AgO4I (space group #121), +2.4% equibiaxial strain in (001), other strain components zero by PBE+D3 => strain energy per atom 5.826 meV/atom, half-trace of the in-plane stress tensor (compression negative) 2.183 GPa
Rb2CdHfTe4 (space group #187) by PET-OMat-S (machine-learned potential) => ΔHf -0.58 eV/atom